At the ωB97M-V/SMD//B3LYP-D4 level, F⁻-induced Si–O bond scission in the SiO2 model cluster SiF3-OSi(OH)3 in water (associative pathway, 6 additional explicit waters, etchant concentration 1 mol/L) (remark: this method missed its lab check) shows a ΔG for forming the fourth intermediate, an adduct, from the isolated reactants at 25 °C of -35.0 kJ mol⁻¹, a relative free energy ΔG of the Si–O bond-breaking transition state TS5 at 25 °C (separated reactants taken as zero) of -25.7 kJ mol⁻¹ and a relative Gibbs energy of the post-reaction complex (25 °C, separated reactants as zero) of -38.8 kJ mol⁻¹. According to LC-ωPBE-D3(BJ)/SMD//B3LYP-D4, Si–Ge bond cleavage in SiF3-Ge(GeH3)3 (a cluster model of SiGe) by OH⁻ in aqueous solution (associative pathway, 3 additional explicit waters, etchant concentration 1 mol/L) (remark: this method missed its lab check) has a free energy of intermediate INT4 relative to the separated reactants, cleaved bond and new group on the reacting centre, 25 °C of -25.6 kJ mol⁻¹ and a relative Gibbs energy of the post-reaction complex (25 °C, separated reactants as zero) of -140.5 kJ mol⁻¹. According to ωB97M-V/SMD//B3LYP-D4, the cleavage by aqueous HCl of the Ge–N bond in a GeF3-NHGe(OH)3 cluster modeling the oxidized surface of germanium nitride (3 more waters included explicitly, 1 mol dm⁻³ etchant with its components already associated, proceeds associatively) (remark: this method missed its lab check) has a ΔG for forming the fourth intermediate, an adduct, from the isolated reactants at 25 °C of -52.3 kJ mol⁻¹ and a relative Gibbs energy of the post-reaction complex (25 °C, separated reactants as zero) of -64.2 kJ mol⁻¹. According to ωB97M-V/SMD//B3LYP-D4, the silicon nitride wet-etch step in which aqueous HF with HCl breaks the Si-N bond of the model cluster Si(NH2)2(OH)-N(SiH3)2 (3 more waters included explicitly, 1 mol dm⁻³ etchant with its components already associated, proceeds associatively) (remark: this method missed its lab check) has a ΔG for forming the fourth intermediate, an adduct, from the isolated reactants at 25 °C of -73.8 kJ mol⁻¹, a Gibbs energy of the hydrogen-transfer transition state TS5 referenced to infinitely separated reactants at 25 °C of -47.5 kJ mol⁻¹, a ΔG(INT5, adduct) at 25 °C relative to separated reactants of -106.6 kJ mol⁻¹, a free energy of the sixth transition state (Si-N bond breaking) relative to the isolated reactants at 25 °C of -89.8 kJ mol⁻¹ and a relative Gibbs energy of the post-reaction complex (25 °C, separated reactants as zero) of -140.3 kJ mol⁻¹.